| formula | symmetry | functional | ΔEf [eV/atom] |
|---|---|---|---|
| CaC2As2 | R3m, no. 160 | r2SCAN | -0.37 |
| Ta2NO7 | C2/m, no. 12 | r2SCAN+rVV10 | -1.97 |